DFT results

## gas-phase protolysis Ru(CH3)Cp(CO)2 + HCOOH → Ru(HCOO)(CH3)(CO)2 + CpH
PBE0-D3(BJ)//ωB97X-D3(BJ) (ωB97X-V for some structures) results
remark: the same calculation in ωB97M-V missed its lab check on activation energies; part of the path wasn't followed, so the barrier may be higher
enthalpy of the singlet transition state relative to the separated reactants at 298 K: 133.9 kJ/mol

## wurtzite GaN alloyed with Gd at 33.3% of the cation sites, uniform switching path through layered-hexagonal, (0001) film, ε$_{biax}$ = -2%, one quasirandom Ga$_{32}$Gd$_{16}$N$_{48}$ cell
DFT-PBEsol results
½ΔP on switching, c-axis component: 117.4 μC cm⁻²